r2SCAN with semicore states run on amorphous In-Ga-Zn oxide (In:Ga:Zn = 1:1:4), 12 Ga atoms, defect-free, quenched sample 5 (remark: such values missed their lab check; a learned potential made the glass) finished: average magnitude of the ⁷¹Ga quadrupole coupling constant C_Q over all Ga atoms = 13.3 MHz
ωB97X-D3(BJ) run on intermediate of the gas-phase ligand exchange PtH(CH3)(cod) + SiH4 → PtH2(cod) + SiH3CH3, singlet, whose only reacting bonds are the old Pt-C and the new Pt-H; cod: 1,5-cyclooctadiene finished: distance between the Pt and C atoms whose bond is broken in the reaction = 2.16 Å, Mayer bond order of the reaction's scissile Pt–C bond = 0.78, distance between the Si and H atoms whose bond is broken in the reaction = 2.61 Å, Mayer bond order of the reaction's scissile Si–H bond = 0.08, Pt–H distance (bond formed in the reaction) = 1.62 Å, platinum-hydrogen bond order from Mayer analysis for the bond that the reaction forms = 0.73
RPBE on rescaled r2SCAN geometries run on TiC (Fm-3m), point defect S_i, S takes a site of C and pushes that atom out, under 1 bar of S2, if no compound forms (remark: not checked against measurements; the lowest interstitial has a host atom off its site, which may take a high barrier to reach; in the undisturbed crystal it would dissolve less, bind to vacancies much more strongly and perhaps move faster) finished: base-10 logarithm of the solid solubility of sulfur at 100 °C in atoms per matrix atom = -39.3, base-10 logarithm of the solid solubility of sulfur at 400 °C in atoms per matrix atom = -23.6, base-10 logarithm of the solid solubility of sulfur at 800 °C in atoms per matrix atom = -16.2
HSE06 at r2SCAN's lattice run on monoclinic HfO2, (S_O + Sn_Hf) complex, charge +4, at a 3-fold site of O, C1 symmetry finished: ⟨d(S–O)⟩ over 2 O neighbors of the defect S = 1.554 Å